alpha-Al2O3 [R-3c], vacancy of Al next to interstitial H, charge -1, spin 1/2, about C1 symmetry, nucleus: Al with 6 O at 1.85 to 1.97 Å, 3.99 Å from the atom with the most spin
functional: r2SCAN on HSE06 geometries
remark: the isotropic part lacks core polarization
isotropic ²⁷Al HFCC: 3.76 MHz
axial hyperfine coupling constant b of ²⁷Al with A∥ = a + 2b: 1.91 MHz

wurtzite aluminum nitride [P63mc], vacancy–carbon complex (V_N–C_N), charge +1, spin 1/2, about Cs symmetry, nucleus: Al with 4 N at 1.89 Å, 3.13 Å from the atom with the most spin
functional: DD-PBE0 on HSE06 geometries
remark: the isotropic part lacks core polarization
isotropic ²⁷Al HFCC: 8.59 MHz
axial hyperfine coupling constant b of ²⁷Al with A∥ = a + 2b: 0.36 MHz